First-principles data

MACE-MPA-0+D3(BJ) (machine-learned potential) predicts that a sheet of Zr2Sn3S7Se3 in Cm (2 layers) has a cleavage energy E_cl of 0.39 J/m².
SOGGA predicts that the (110) surface plane of Sc₃Ru₂Al in P4/mmm (9.1 Å slab) (remark: doubtful: it includes the strain energy of another functional's geometry) has a surface energy of 2.00 J/m².